Calculated properties

α-cristobalite SiO₂(101) surface with 2.4 OSi(CH3)3 and 2.4 OH groups per nm², Ta atom (bonded to 5 F, and to O of the surface) of intact adsorbed TaF5, θ = 0.61 nm⁻² by r2SCAN ΔSCF on r2SCAN+rVV10 geometries (remark: not checked against measurements; one of several forms of this termination; less sure for a transition metal in a compound) → initial-state Ta 4f7/2 chemical shift referenced to Ta bonded to 5 F atoms in the free TaF₅ molecule -0.96 eV